Simulation summary

* Li8TeSe3O16 in P2: HSE06 hybrid DFT computed band gap 4.28 eV
* Rn in Im-3m, at p = 3 GPa: rVV10 computed band gap 4.30 eV
* K2TaNbO6 in Cm, +2% strain along the [001] axis, no transverse cell relaxation: GW (G₀W₀@r2SCAN) computed band gap 3.57 eV [measured: unstrained KTa0.5Nb0.5O3 (alloy): band gap = 3.6 eV]
* MgNi2O4 in Cmcm, on the lattice of MgTi2O4: GGA-PBEsol computed band gap 0.00 eV
* La2P4O8BrCl in I4/mmm: M06-SX computed band gap 0.74 eV
* Cd5OTe4 in I-4m2, at p = 2 GPa: SCAN computed band gap 0.75 eV
* hawleyite (CdS): r2SCAN meta-GGA computed band gap 1.53 eV [measured: band gap = 2.4 eV (zincblende, 300 K, direct)]
* Na2NiO2 in Immm, -1.5% biaxial strain in the (100) plane: r2SCAN meta-GGA (remark: doubtful) computed band gap 1.20 eV
* WMoRuCu in Pmm2: r2SCAN meta-GGA computed band gap 0.00 eV
* HfTiZr2O2 in P1, at 6 GPa: HSE03 computed band gap 0.00 eV
* MgLi2SnS4 in I-42m: PBEsol+D3 computed band gap 2.18 eV
* BaCu2TiS4 in I222: AM05 computed band gap 0.74 eV